We ran r2SCAN+rVV10//rev-vdW-DF2 on Al bearing 3 CH3CH(CH2)CH3 ligands, adsorbed on the mixed Al–Ru-terminated (110) facet of RuAl (remark: the same calculation in rev-vdW-DF2 missed its lab check on binding energies; the slab's lower magnetic state isn't used) and found that its harmonic-oscillator adsorption free energy at 10 Pa, 200 °C is -1.57 eV, its harmonic-oscillator adsorption free energy at 10 Pa, 300 °C is -1.25 eV and its harmonic-oscillator adsorption free energy at 10 Pa, 400 °C is -0.92 eV.